{"formula": "HfIrPtNi", "sg": "Pmmm, #47", "xc": "rMS-RPBEl", "net magnetization [μB/atom]": 0.15}